- ThCuP2 in P4/nmm, (102) slab: r2SCAN r2SCAN energy change on adsorption of NH3 without dissociation -1.08 eV
- TiCuGe2 in P4/nmm, (112) slab: r2SCAN r2SCAN energy change on adsorption of NH3 without dissociation -1.22 eV
- ThFe2Si2 in I4/mmm, (001) slab: r2SCAN r2SCAN energy change on adsorption of NH3 without dissociation -0.84 eV